First-principles data

YCu2Zn3 (P6/mmm), Au substituting for Cu, 1 in 12
functional: r2SCAN+SOC
density of states within about 0.4 eV of the Fermi level: 0.433 states/eV per atom

Ag2GaAl6 (C2/m), (100) surface, 8.5 Å film
functional: WC
work function: 4.08 eV

orthorhombic SrInP (Pnma, orthorhombic)
functional: PBEsol
formation energy: -0.74 eV/atom

ZrIrAs (P31m)
functional: r2SCAN+rVV10
density of states within about 0.4 eV of the Fermi level: 0.557 states/eV per atom

rhombohedral Ni2AuSn4 (R-3m, rhombohedral)
functional: SOGGA
density of states within about 0.4 eV of the Fermi level: 0.383 states/eV per atom

orthorhombic HfZrTi2As2 (Cmcm, orthorhombic)
functional: r²SCAN
volume: 17.5 Å³/atom

tetragonal TiW8 (I4/mmm, tetragonal)
functional: PET-OMAD-S (machine-learned potential)
remark: without LO-TO splitting
highest zone-center phonon: 273 cm-1

cubic AgAl (Fd-3m, cubic), aluminum-site indium, 1/16 substitution
functional: rMS-RPBEl
density of states within about 0.4 eV of the Fermi level: 0.340 states/eV per atom